DFT results

Formula; Case; Theory; Remark; Result
m-ZrO2; point defect C_O, in its lowest form at each charge; r²SCAN; not checked against measurements; "lowest principal value of the elastic dipole tensor for q = -2, E_F = E_VBM (positive = expansive) 6.2 eV; second-largest principal value of the elastic dipole tensor P_ij at q = -2 with the Fermi level at the valence band edge (positive sign for expansion) 7.0 eV; maximum eigenvalue of the elastic dipole tensor P_ij for q = -2 and E_F = E_VBM (positive = expansive) 16.1 eV"
clean Pt(111); one impact of a neutral 4 eV Xe atom, incident at 45° from the normal, on a line that passes 1.09 Å from Pt at the top and 1.00 Å from Pt at the top, slab at 0 K; r2SCAN molecular dynamics; one trajectory, not a mean; "E_kin of the remaining atoms at the final time step (449 fs) 0.57 eV; net potential energy gained by the end of the 449 fs simulation 0.75 eV; total energy absorbed by the damping that represents the bulk at the final time of 449 fs 0.40 eV"
anatase TiO2 with 4 interstitial H and 1 Ti vacancy in 8 formula units; lowest arrangement found, stress-free, space group P1, the ideal anatase cell's axes a ≤ b; LDA; not checked against measurements; "unit-cell edge length a 3.686 Å; cell parameter along the b axis 3.758 Å; cell parameter along the c axis 9.596 Å; V/f.u. 33.22 Å³; maximum angular distortion of the unit cell from 90° 0.6 degrees"
gas-phase ion-pair formation e⁻ + Mo(NMe2)2 → Mo(NMe2)⁺ + NMe2⁻ + e⁻; -; ωB97M-V//ωB97X-D3(BJ); not checked against measurements; thermodynamic threshold energy at 0 K 8.79 eV
α-cristobalite SiO2(101) with 4.9 OCH3 per nm²; butanethiol adsorbed, 1.63 nm² cell; r2SCAN+rVV10; -; "Δμ per cell on adsorption (positive for positive end outward) -0.19 e Å; ZPVE contribution to the adsorption energy 0.03 eV; harmonic ΔS of adsorption at 250 °C and 1 bar -170 J/(mol K)"
theta-phase CuAl2, (112)[1-10] symmetric tilt GB, Ti on Al site; substituting for Al 2.8 Å from the boundary plane, one solute atom per 0.83 nm²; r²SCAN; not checked against measurements; segregation energy relative to a substitutional site in bulk CuAl2 (negative = favorable segregation) -0.27 eV
a-HfO2 with an OH site density of 6.7 sites/nm²; "reaction [C4H9S]* + Hf(NMe2)4 → NMe2* + [C4H9S]Hf(NMe2)3 (Hf(NMe2)4 = tetrakis(dimethylamido)hafnium) at a full inhibitor layer of butanethiol (bound by BuSH + OH* → C4H9S* + H2O; 3.3 per nm²), 1.19 nm² cell"; HSE06-D3(BJ)//r2SCAN+rVV10; "not checked against measurements; one patch of a glass that a learned potential made"; "E(adsorbed products) − E(separated reactants) -0.31 eV; ΔE_rxn (separated reactants → separated products) 0.14 eV"
bare TiN(100); "Si atom (in C3H9Si; bonded to 3 C, and to N of the surface) of the adsorbed product of the step SiMe3Cl → SiMe3* + Cl*, coverage 0.86 per nm²"; r2SCAN+rVV10; the product may have lower forms; "shortest Si-C bond distance 1.87 Å; longest Si–C bond length 1.89 Å; d(Si–N_surf) 1.76 Å; height above the topmost non-hydrogen atom of the adsorbate-free surface 2.0 Å"